r²SCAN+rVV10 + harmonic transition-state theory on rescaled rev-vdW-DF2 geometries and vibrations run on outward hydrogen transport at the (111)-oriented aluminum surface, 2.0 at./nm² of H, subsurface-to-surface migration between the most stable sites, starting depth up to 2.15 Å, not corrected for tunneling finished: log10 of the rate constant in s⁻¹ (200 °C) = 12.5, log10 of the rate constant in s⁻¹ (300 °C) = 12.7, log10 of the rate constant in s⁻¹ (400 °C) = 12.8
transition-state theory on rev-vdW-DF2//r²SCAN+rVV10 run on clean Cu(111) surface, HfCl4 adsorbed on a full inhibitor layer of methanesulfonic acid (bound by MeSO3H → CH3SO3* + ½ H2; 5.4 per nm²), 1.48 nm² periodic slab model (remark: not checked against measurements; the reference layer relaxed to a lower form; with estimated vibrations) finished: Arrhenius activation energy of molecular desorption (250 °C) = 0.80 eV, log10 of the rate constant of molecular desorption in s⁻¹ (150 °C) = 6.4, log10 of the rate constant of molecular desorption in s⁻¹ (250 °C) = 8.3, log10 of the rate constant of molecular desorption in s⁻¹ (350 °C) = 9.5
r²SCAN molecular dynamics run on hydroxylated monoclinic HfO2(-111), with 2.3 terminal OH and 2.3 bridging OH per nm², recoil ejection of OH from the surface, T = 0 K, supercell area 1.31 nm², one trajectory following a 6.542 eV outward normal recoil of the whole OH species, with its O atom 0.57 Å deeper than the topmost atom and 1 O–Hf bond to the surface finished: gain in potential energy (at 6.45 fs) = 1.18 eV, gain in potential energy (at 13.8 fs) = 2.57 eV, gain in potential energy (at 22.34 fs) = 3.61 eV, gain in potential energy (at 31.34 fs) = 4.35 eV, gain in potential energy (at 41.84 fs) = 4.81 eV, gain in potential energy (at 53.84 fs) = 5.05 eV
r²SCAN+SOC + Boltzmann transport with a constant mean free path run on ScRh3 [Pm-3m], r²SCAN geometry (remark: not checked against measurements) finished: transverse orbital magnetoresistance Δρ/ρ (averaged over three axes, with field times mean free path at 100 T nm) = 0.70 %, transverse orbital magnetoresistance Δρ/ρ (averaged over three axes, with field times mean free path at 1000 T nm) = 32 %, longitudinal orbital magnetoresistance Δρ/ρ (averaged over three axes, with field times mean free path at 100 T nm) = 0.17 %, longitudinal orbital magnetoresistance Δρ/ρ (averaged over three axes, with field times mean free path at 1000 T nm) = 3.3 %
ωB97X-D3(BJ) run on the gas-phase reaction SiCl(CH3)3 + cyclo[OSiH2OSiH2OSiH2] → Si(CH3)3(OSiH2OSiH2OSiH2Cl), second reactant: a molecular model of a siloxane ring of three Si; surface modeled: silica finished: activation entropy at 298 K and 1 bar (from separated reactants, singlet path) = -181.8 J/(mol K), zero-point contribution to the activation enthalpy (from separated reactants, singlet path) = 5.7 kJ/mol
LAK run on alpha-AuSe [C2/m], r2SCAN-relaxed structure, b < c < a (remark: without dispersion, so weakly bound layers or chains may lie too far apart; its Fermi surface is small, so slight doping could change this greatly) finished: product ρλ of resistivity and mean free path (constant mean free path, from the conductivity's mean over directions) = 156 ×10⁻¹⁶ Ω m²
HSE06-D3(BJ)//r²SCAN+rVV10 with a ωB97M-V cluster correction run on Ge(100)-(2×1):H with one H per dimer atom, etch step (*Ge)2(*GeH)GeH + MeOH(g) → (*Ge)2(*GeH)Ge(OCH3) + H2(g) (MeOH replacing H), lateral cell size: 1.28 nm² (remark: r2SCAN+rVV10 missed its lab check on barriers) finished: activation barrier (from the adsorbed state) = 1.90 eV, transition-state energy (relative to the separated reactants) = 1.60 eV, reverse barrier (from the adsorbed products) = 1.79 eV, overall barrier (largest rise from any state to a later one, desorption included) = 1.90 eV
r²SCAN run on amorphous InGaZnO4 (a-InGaZnO4), O atom (bonded to 3 Ga; 2.60 Å from the defect) at interstitial H (charge -1; as H on metal; nearest metals Ga at 1.7 Å, Zn at 1.8 Å, Ga at 2.9 Å, Zn at 2.9 Å and Ga at 3.2 Å) (remark: such values missed their lab check; a learned potential made the glass; usually not the lowest form at this charge) finished: quadrupole coupling C_Q of ¹⁷O = 4.71 MHz, field-gradient asymmetry η = 0.13